Simulation summary

With DFT-r2SCAN, we obtain for Ir7Sn (Fm-3m) (ε_[110] = +0.8%, uniaxial) a density of 20.37 g/cm3, an average nearest-neighbour interatomic distance of 2.758 angstrom, a shortest bond length from Ir to its first coordination sphere of 2.758 angstrom, a longest Ir–X distance (X = first-shell neighbor) of 2.782 angstrom and an average Poisson strain of -0.211 %.
Calculations on CoPd2Ni4 (R3m) with PBEsol+DMFT yield a calculated band gap of 0.00 eV.
With rev-vdW-DF2, we obtain for ordered Hf0.5Zr0.5Fe2 (P-3m1) (remark: doubtful: it includes the strain energy of another functional's geometry) an enthalpy of formation of -0.30 eV/atom.
Calculations on TaMo3SSe7 (Pm) with rev-vdW-DF2 yield a near-Fermi-level density of states (DOS, window half-width ≈ 0.4 eV) of 0.345 states/eV per atom.
Calculations on ordered TiIn0.5Ga0.5 (P4/mmm) with DFT-PBEsol yield an enthalpy of formation of -0.38 eV/atom.
Calculations on Sc6Sn2S (P-3m1) with DFT-PBEsol yield a cell volume per atom of 21.2 Å^3/atom.
With BEEF-vdW, we obtain for CoPtAl2 (R3) a near-Fermi-level density of states (DOS, window half-width ≈ 0.4 eV) of 0.654 states/eV per atom.
Calculations on Li2PbSnS2Se2 (P-42m) (P2 ordered phase, 67% dissimilar pairs) with DFT-PBEsol (remark: doubtful) yield a m_h* (harmonic average over directions) of 0.602 m_0.